Computed values

gas-phase DEA reaction TaF3Cl2 + e⁻ → TaF3Cl + Cl⁻ by B2GP-PLYP-D3(BJ)//ωB97X-D3(BJ) (remark: not checked against measurements) → thermochemical reaction threshold ΔE(0 K) 0.71 eV
Re2P in Pnma, r2SCAN structure, axes b < a < c by PBEsol + Boltzmann transport with a constant relaxation time (remark: the same calculation in r2SCAN missed its lab check on Hall coefficients for a constant mean free path) → low-field Hall coefficient R0 for H ∥ a at T = 295 K -2.29 ×10⁻¹⁰ m³/C, ordinary Hall coefficient for B ∥ b and ωcτ ≪ 1 at 295 K (RH < 0 for electrons) -2.81 ×10⁻¹⁰ m³/C, ordinary Hall resistivity per unit field ρH/B at 295 K for weak B along c (negative for electron-like conduction) 0.515 ×10⁻¹⁰ m³/C, orientationally averaged weak-field ordinary Hall coefficient at 295 K -1.53 ×10⁻¹⁰ m³/C
gaseous GeBr3, name: tribromogermyl radical by ωB97M-V//ωB97X-D3(BJ) (remark: not checked against measurements) → vertical ionization potential 9.11 eV, adiabatic IP 8.13 eV, vertical electron affinity 3.01 eV, adiabatic electron affinity EA_ad 3.87 eV, anion vertical detachment energy 4.39 eV
the reaction CH2C(O)CHC(CH2)O* → CH2CCHC(CH2)O* + O* on Sc/Si-terminated ScSi(010) (axes c < a < b) by r²SCAN+rVV10//rev-vdW-DF2 (remark: not checked against measurements; the program warned about an electronic state) → surface reaction energy ΔE, each adsorbate in its own cell 0.17 eV
Mo(110) (clean surface), reaction Mo(NtBu)2(NMe2)2 → Mo(NtBu)(NMe2)2* + NtBu* (Mo(NtBu)2(NMe2)2 = bis(tert-butylimido)bis(dimethylamido)molybdenum) at a full inhibitor layer of butanal (bound by butanal → C4H7O* + ½ H2; 5.9 per nm²), less one molecule per cell,, 1.54 nm² cell, gas at 10 Pa by transition-state theory on optB88-vdW//r²SCAN+rVV10 (remark: not checked against measurements; a structure isn't fully relaxed; a surface atom is drawn up, over an unknown barrier; from a constrained structure, not a true saddle; its electronic state is in doubt; the final products' energy is unknown; with estimated vibrations) → log10 of the net rate per site in s⁻¹ at 150 °C, ignoring competing reactions -71.8, log10 of the net rate per site in s⁻¹ at 250 °C, ignoring competing reactions -59.3, log10 of the net rate per site in s⁻¹ at 350 °C, ignoring competing reactions -50.8
glassy In2O3, O atom (of those within 4 Å) whose 1s level changes most at an O vacancy (charge 0) by r²SCAN with a full core hole (remark: such values missed their lab check; a learned potential made the glass; most sites may ionize in a larger cell; some sites aren't minima in HSE06; some sites include a lasting rearrangement of the glass) → O K-edge XAS leading-edge position at a cross section of 0.25 Mb, averaged across 12 absorbing sites, with 1 eV broadening and energies calibrated to the measured ZnO peak 531.03 eV, O K-edge onset (σ = 0.25 Mb, 1 eV broadening, calibrated to expt. ZnO peak, min. of 12 sites) 530.33 eV, O K-edge onset (σ = 0.25 Mb, 1 eV broadening, calibrated to expt. ZnO peak, max. of 12 sites) 531.53 eV, standard deviation (1σ) of the O K-edge absorption onset over 12 sites 0.34 eV, site-averaged O K-edge XANES onset energy (5 sites with 3 In nearest neighbors, 0.25 Mb cross-section criterion, 1 eV broadening, energy scale aligned with the measured ZnO peak) 530.89 eV, site-averaged O K-edge XANES onset energy (7 sites with 4 In nearest neighbors, 0.25 Mb cross-section criterion, 1 eV broadening, energy scale aligned with the measured ZnO peak) 531.13 eV
Ru(0001) (clean surface), bis(ethylcyclopentadienyl)ruthenium adsorbed on a full inhibitor layer of C6H6 (bound by C6H6 → C6H6*; 2.5 per nm²), less one molecule per cell,, 1.57 nm² cell by optB88-vdW//r²SCAN+rVV10 (remark: not checked against measurements) → molecular E_ads, negative for exothermic adsorption -1.02 eV
near-interfacial V_Si center in a SiO2-on-Si(110) stack, 1.0 Å into the Si from interface 1, at a site bonded to 1 O + 3 Si by HSE06 (remark: one site in one model; includes a wider rearrangement of the stack; this method missed its lab check; includes rebonding) → charge transition level above the Si VBM for -1 → 0, at the fixed geometry of the initial charge state 0.71 eV, energy gained by relaxing the defect in charge state 0 from the geometry of charge state -1 0.41 eV, total mass-weighted displacement, 0/-1 13.2 amu^½ Å
amorphous InGaZnO4 of low density (4.75 g/cm³), In atom (neighbours O at 2.06, 2.11, 2.13, 2.13 and 2.15 Å; nearest metal Ga at 3.10 Å; 2.54 Å from the defect) at an O vacancy (charge +1; the missing O was bonded to 3 In and 1 Ga; nearest metals In at 2.0 Å, In at 2.3 Å, In at 2.5 Å, Ga at 2.7 Å and Zn at 3.5 Å) by HSE06 on r²SCAN geometries (remark: a learned potential made the glass; this form is never the stable one in HSE06) → spin-up minus spin-down s-electron count in the atomic PAW sphere 0.002 electrons, p component of the local spin magnetization in the PAW sphere 0.001 electrons, nd↑ − nd↓ in the atom's PAW sphere 0.001 electrons
the gas-phase oxidative addition Mo(CO)5 + CH3OH → MoH(CH3O)(CO)5 by PW6B95-D3(BJ)//ωB97X-D3(BJ) (remark: the same calculation in ωB97M-V missed its lab check on transition metals' reaction enthalpies) → 298 K reaction enthalpy 28.4 kJ/mol
gaseous WCl5(OSiMe3) by PBE0-D3(BJ) → permanent dipole moment 5.33 D, E_HOMO -8.60 eV, calculated E_LUMO − E_HOMO 3.94 eV, zero-point vibrational energy (ZPVE) 321.1 kJ/mol, molar entropy under standard conditions of pressure, 298 K 586 J/(mol K), harmonic wavenumber of the strongest infrared band 951 1/cm
O interstitial near the amorphous HfO2/amorphous InGaZn4O7 interface, 2.8 Å into the amorphous InGaZn4O7 from interface 1, bonded to 1 In + 1 O + 1 Zn at charge +1, bonded to 1 Ga + 3 Zn at charge -2 by TASK (remark: one site in one model; the glass itself may hold the carrier; the same calculation in HSE06 missed its lab check) → (+1/0) charge transition level above the a-InGaZn4O7 VBM 0.01 eV
β-Si3N4, O–O defect pair (O_i–O_i), charge -2, on the N site with 3 Si at 1.73 to 1.74 Å by r²SCAN → net atomic charge from Bader analysis for one N atom 1.4 Å from the center of the defect -1.45 e, mean Bader charge per atom for 2 Si atoms lying 1.7 Å from the defect center 3.10 e, net atomic charge from Bader analysis for one Si atom 1.8 Å from the center of the defect 3.13 e, QTAIM charge on one N atom 2.9 Å away from the defect center (3rd highest of the 3 different values there) -2.33 e, Bader charge of one N atom 2.9 Å from the defect center (2nd highest of 3 distinct values at that distance) -2.27 e, net Bader charge on a single N atom 2.9 Å from the defect centre, highest in value among 3 inequivalent sites there -1.60 e
amorphous In-Ga-Zn-O (In:Ga:Zn = 3:1:1), O atom (bonded to 3 In and 1 Zn; 2.77 Å from the defect) at an O vacancy holding two H (charge 0; as two H on metals; the missing O was bonded to 2 In and 2 Zn; nearest metals Zn at 1.9 Å, In at 2.2 Å, Zn at 2.5 Å, In at 2.5 Å and Zn at 3.0 Å) by LAK on r²SCAN geometries (remark: such values missed their lab check; a learned potential made the glass) → ¹⁷O C_Q 2.02 MHz
Si, B at a substitutional site (B_Si), charge -1, no free-carrier scattering by r²SCAN + T-matrix and Boltzmann transport (remark: this method missed its lab check on dopants that give free carriers) → defect concentration for a 10% reduction in lattice thermal conductivity at 300 K 3.1e+19 cm^-3, defect concentration for a 50% reduction in lattice thermal conductivity at 300 K 7.3e+20 cm^-3
gaseous AlMe(NH2)2⁺, doublet, cation of: diamido(methyl)aluminium by ωB97X-D3(BJ) → Al–C separation 1.911 Å, smallest aluminum–nitrogen internuclear separation (central atom to ligand) 1.750 Å, largest Al–N separation between centre and ligand 1.951 Å, smallest C–Al–N valence angle 117 deg, max. bond angle C-Al-N 142 deg, bond angle ∠(N–Al–N) 102 deg
substrate-free ZrO2 film with a thickness of 3 cation layers, cut parallel to the (001) plane of the polar Pca21 crystal, polar axis c, with 1 × (OH⁻ added on the positive face and H⁺ added on the negative face) per 27 Å² cell by LDA on r²SCAN+rVV10 geometries (remark: not checked against measurements; rough, as the bare film leaves this phase) → H2O adsorption energy per pair of charges placed on the faces, relative to the clean slab (negative if exothermic) -1.466 eV
(110) twin boundary in MnP-type NiSi by r²SCAN (remark: not checked against measurements) → W_sep 3.24 J m⁻²
Cu native-oxide surrogate, Cu2O(100) with 5.6 bridging OH per square nanometer, reaction C6H11O* + H2O → C6H12O + OH* at a full inhibitor layer of 3-hexyne (bound by hexyne + H* → C6H11*; 2.8 per nm²), 1.43 nm² cell by r²SCAN+rVV10 (remark: this method missed its lab check on layers' densities and losses; the adsorbed and transition states count from slightly different forms of the surface; the reference surface relaxed to a lower form) → barrier height measured from the adsorbed state 0.85 eV
reaction in which peracetic acid oxidizes the Ge–Si bond of the SiGe model cluster Ge(OH)2F–SiH3 in water, 3 further explicit waters, etchant at 1 mol/L, multistep oxidation by ωB97M-V/C-PCM//B3LYP-D4 (remark: this method missed its lab check; a lower path may exist; ωB97M-V's barriers for Ge and SiGe are far above those from measured etch rates) → effective activation Gibbs energy at 25 °C (maximum rise above the lowest preceding minimum, reactants included) 77.4 kJ/mol, decadic logarithm of the Eyring–Polanyi rate per bond in s⁻¹ at 25 °C with etchant at 1 mol dm⁻³ -0.8
the gas-phase ion-pair formation e⁻ + TiCl3(NH3) → TiCl2(NH3)⁺ + Cl⁻ + e⁻ by CCSD(T)//ωB97X-D3(BJ) (remark: not checked against measurements; some of this molecule's thresholds have a large triples correction) → thermochemical reaction threshold ΔE(0 K) 7.82 eV
HCOOH* dissociation to HCOO* + H* on CO/Rh(111) with 9.9 CO species/nm², 1.01 nm² cell by r²SCAN+rVV10//rev-vdW-DF2 (remark: the same calculation in rev-vdW-DF2 missed its lab check on clean surfaces' barriers; the barrier may be too high, as the path starts above the reactants' lowest state; the slab's lower magnetic state isn't used; the clean surface's value is doubtful) → transition-state destabilisation relative to the clean surface, both energies referenced to the gas (positive = less stable) 0.37 eV
amorphous HfO2 with 6.7 OH per nm², reaction OH* + pyrrole → NC4H4* + H2O, 1.19 nm² cell, gas at 10 Pa by transition-state theory on optB88-vdW//r²SCAN+rVV10 (remark: not checked against measurements; one patch of a glass that a learned potential made) → Arrhenius desorption energy E_des of the gaseous product, T = 250 °C 0.93 eV, log10 of the rate coefficient for desorption of the gaseous product in s⁻¹ at 250 °C 7.3
hydroxylated α-cristobalite SiO2(101) with 4.9 single silanols per nm², etch step (*O)2SiF2 + H2O(g) → (*O)SiF2(OH) + *OH (H2O breaking the Si-O back bond; once the site has reacted with 1 HF), 1.63 nm² cell by r²SCAN+rVV10 → Bader charge of the reacting Si atom at the transition state 3.38 e, Bader charge of the reacting H atom at the transition state 0.66 e